Simulation summary

crystal; space group; theory; bulk modulus B [GPa]
SrPdO3; Pbca; r²SCAN; 84
GaMoO3; C2/c; r2SCAN+U; 151
Hf2Zr2WC5; C2/m; r²SCAN; 266
Bi2SeS2; P21/m; r2SCAN+D4; 26